With r2SCAN, we obtain for a Ga atom (neighbours O at 1.84, 1.86 and 1.96 Å; H at 1.57 Å; nearest metal In at 2.76 Å; 1.57 Å from the defect) at interstitial H (charge -1; as H on metal; nearest metals Ga at 1.6 Å, Ga at 2.5 Å, In at 2.7 Å, Ga at 3.2 Å and Ga at 3.8 Å) in amorphous InGaZnO4 of low density (5.24 g/cm³) (remark: not checked against measurements; a learned potential made the glass; usually not the lowest form at this charge; without the cell's charged background, about 0.2 eV higher per unit of positive charge; with the core hole its sign may differ) an initial-state Ga 1s binding-energy shift (relative to its element's mean in the defect-free film) of 0.09 eV and an initial-state Ga 1s binding-energy shift (relative to the same atom without the defect) of -0.35 eV.